First-principles data

NdNiO3 [Pnma]
functional: r2SCAN meta-GGA
remark: 4f moments left out
maximum local magnetic moment: 0.98 μ_B
saturation magnetisation μ_0M_s: 0.21 T
absolute DOS spin polarization at E<sub>F</sub>: 100 %
energy of the lowest non-ferromagnetic order relative to the ferromagnetic state: 18 meV per magnetic atom
experiment: ordered moment 0.8 μB (perovskite, for Nd, 0.2 K, small-moment Nd site)

Li<sub>2</sub>BeO<sub>2</sub> [I-42d]
functional: r2SCAN meta-GGA
modulus of elasticity in shear: 82 GPa
tensile modulus: 197 GPa

Pt<sub>3</sub>In<sub>5</sub> [R-3m]
functional: r2SCAN meta-GGA
enthalpy of formation: -0.58 eV/atom

RaO<sub>2</sub> [I4/mmm]
functional: r2SCAN meta-GGA
modulus of elasticity in shear: 37 GPa
tensile modulus: 94 GPa

Rb<sub>3</sub>Bi<sub>7</sub>O<sub>9</sub>Te<sub>3</sub> [P6<sub>3</sub>]
functional: r2SCAN meta-GGA
volume: 29.5 Å³ per atom

(100) K<sub>2</sub>HgSiO<sub>4</sub> surface [I-4]
functional: r2SCAN meta-GGA
ionization potential: 5.58 eV

In7GeCAs7S32 [P1], (100) surface
functional: r2SCAN meta-GGA
surface energy per unit area: 0.29 J/m^2

Cs<sub>13</sub>NaMgGe<sub>16</sub> [P2<sub>1</sub>/c]
functional: r2SCAN meta-GGA
modulus of elasticity in shear: 6 GPa
tensile modulus: 15 GPa

CaSO<sub>4</sub> (calcium sulphate) [Cmcm]
functional: r2SCAN meta-GGA
enthalpy of formation: -2.35 eV/atom
experiment: formation enthalpy -342.4 kcal/mol (anhydrite, 298 K)

(130) SrSc<sub>3</sub>O<sub>5</sub> surface [Cmcm]
functional: r2SCAN meta-GGA
surface energy per unit area: 0.91 J/m^2

wurtzite aluminium phosphide
functional: HSE06 hybrid DFT
calculated smallest direct gap: 3.22 eV
experiment: AlP (zincblende, F-43m): smallest direct gap 3.63 eV (at zone centre, extrapolated to 0 K)

Ag<sub>2</sub>In<sub>2</sub>Te<sub>3</sub>S [C2]
functional: r2SCAN meta-GGA
ε<sub>∞</sub> (r2SCAN): 9.02